DFT results

crystal; symmetry; functional; energy separation between the two highest valence bands [eV]
K₂MoO₈PSm; Ibca, #73; DFT-r2SCAN; 0.00